{"compound": "BaGeKTl", "space_group": "#216", "method": "r2SCAN", "ρ [g/cm3]": 5.55, "energy above the convex hull of competing phases [meV/atom]": 219, "cohesion energy [eV/atom]": 2.45, "total density of states (TDOS) at EF [per eV per atom]": 0.09}
{"compound": "ScTiNi2", "space_group": "P4/mmm", "system": "spin-orbit: if heavy", "method": "anisotropic Eliashberg theory in r2SCAN", "anisotropic Eliashberg Tc (r2SCAN, with any spin-orbit correction) [K]": 4.1}
{"compound": "Bi₄Mg₂O₁₅PbTi₃", "space_group": "#1", "method": "HSE06", "theoretical E_gap [eV]": 3.4}
{"compound": "Ge₂N₉Ti₆", "space_group": "#164", "method": "r2SCAN", "magnetization M [μB/atom]": 0.0}
{"compound": "Si₁₀Ta₂W₃", "space_group": "#139", "system": "gap: HSE06, wavelength: 365, period: 100, width: 26, height: 150", "method": "Meep, on r2SCAN", "wire-grid polarisation extinction ratio for 365 nm light [dB]": 54.6, "wire grid polarizer transmission (365 nm) [%]": 68}
{"compound": "scheelite-type HfSiO4", "space_group": "I41/a", "method": "r2SCAN", "theoretical E_gap [eV]": 5.5, "lab value": "HfSiO4 (amorphous): band gap 6.0 eV"}
{"compound": "Co₄HfMn₂Si", "space_group": "#123", "method": "phonons alone in PBEsol, with the spins held in order, at 300 K", "ρph(300 K) [micro-ohm cm]": 29.56}
{"compound": "BiIn2S4", "space_group": "P4/nnc", "system": "(100) surface", "method": "r2SCAN+rVV10", "ionization potential (IP) [eV]": 6.5}